| Crystal | System | Theory | Remark | ΔΔE_ads vs. clean surface (positive = weaker binding) [eV] |
|---|---|---|---|---|
| Ru(CH3)Cp(CO)2 adsorbed on Ru(0001) precovered with 7.5 NH per nm² | 1.59 nm² cell | RPBE//rev-vdW-DF2 | the same calculation in rev-vdW-DF2 missed its lab check on clean surfaces; it may split as it lands; the layer has a lower arrangement that the search missed | 1.10 |
| C2H5 on the hfac-covered Ir(111) surface (1.9 hfac nm⁻²) | 1.61 nm² cell, hfac: hexafluoroacetylacetonate | rev-vdW-DF2 | this method missed its lab check on clean surfaces; the clean surface's cell may differ in width | 0.03 |